Benchmark for PtP2 (Pa-3)

Lattice thermal conductivity at 300 K. Experiment gives 0.26 W/(cm K), or 26 W/(m K) (thermal conductivity, polycrystal, 300 K, hot-pressed sample). Calculations give 47.45 W/(m K) with Boltzmann equation in PET-MAD, on a structure that the potential relaxed and DFT didn't, by the Boltzmann equation in a learned potential.